DFT (LDA) predicts that HfTi2Te6 (P-31m) (remark: doubtful: it includes the strain energy of another functional's geometry) has an energy of mixing from TiTe2 and HfTe2 in the P-3m1 structure of 9.704 meV/atom.